Computed values

compound & space group & system & theory & remark & result \\
\hline
Th$_2$Co$_2$In & P4/mbm & - & DFT-r2SCAN & - & theoretical density 11.15 g/cm3; formation energy with respect to competing phases 42 meV per atom; cohesive energy (E$_{coh}$) 4.99 eV atom⁻¹; density of states at the Fermi level 0.78 per eV per atom \\
ZrSn(BO$_3$)$_2$ & R$\bar{3}$ & - & DFT-r2SCAN & - & mean atomic volume 12.2 Å³/atom \\
La$_4$Au$_3$Ge & Pmm2 & - & DFT-r2SCAN & - & mean atomic volume 27.8 Å³/atom \\
Au3GaAl8 & Pm-3m & - & revTPSS & - & mean atomic volume 18.1 Å³/atom \\
ZrBi & P6$_3$/mmc & - & r2SCAN+rVV10 & - & theoretical density 9.22 g/cm3; formation energy with respect to competing phases 63 meV per atom; cohesive energy (E$_{coh}$) 4.71 eV atom⁻¹; density of states at the Fermi level 0.57 per eV per atom \\
CrVTeO$_6$ & P4$_2$nm & - & r2SCAN+U & - & shear modulus G 110 GPa; tensile modulus 283 GPa \\
Mg5Ti2Nb2C3O6 & P63/mmc & - & DFT-r2SCAN & - & mean atomic volume 10.0 Å³/atom \\
Sc$_2$AlSb$_3$O$_{12}$ & P2$_1$/c & - & r2SCAN+rVV10 & - & energy of the next band above the CBM at the same k-point, relative to the CBM 1.09 eV; smallest energy separation to the next band among states near the valence band maximum 0.00 eV; m$_h$* along the lightest direction 1.58 m_0; maximum eigenvalue of the hole effective-mass tensor 2.53 m_0; splitting between the spin-up and spin-down valence band maxima 0.00 eV; energy separation to the next band at the valence band maximum 0.18 eV \\
Au$_2$InBi$_2$ & P6$_3$/mmc & (11$\bar{2}$2) face & r2SCAN+rVV10 & - & vacuum work function 4.16 eV \\
HfZrSi$_2$Se$_2$ & P4mm & - & DFT-r2SCAN & - & magnetic moment 0.00 μB per atom \\
Co$_2$Zr$_9$S$_6$ & P$\bar{6}$2m & - & DFT-r2SCAN & - & largest local moment 1.00 Bohr magnetons; spontaneous magnetization 0.00 T; modulus of the electron spin polarization P(E$_F$) 0.00 %; ferromagnetic stabilization energy relative to the lowest competing magnetic order -20 meV per magnetic atom \\
Sr2Zn3O5 & Immm & (010) surface & DFT-r2SCAN & - & VBM depth below vacuum 4.41 eV \\
caesium perrhenate & Pbcn & - & r2SCAN+rVV10 & - & magnetic moment 0.00 μB per atom \\
LaCuSb$_2$ & I4/mmm & (107) face & DFT-r2SCAN & - & surface energy σ 0.77 J/m2 \\
NaMg$_{15}$Hf$_{15}$CrB$_{64}$ & P6/mmm & - & DFT-r2SCAN & the magnetic order is undecided & largest local moment 1.91 Bohr magnetons; spontaneous magnetization 0.02 T; modulus of the electron spin polarization P(E$_F$) 2 % \\
CaFe$_3$Ga$_2$ & P6/mmm & - & DFT-r2SCAN & - & shear modulus G 49 GPa; tensile modulus 125 GPa \\